We ran DFT-PBEsol on a neutral Sb vacancy in Cu4SbAs (space group P4mm) (24-atom cell) and found that its D(E) averaged from about 0.4 eV below to about 0.4 eV above EF is 0.323 states/eV per atom.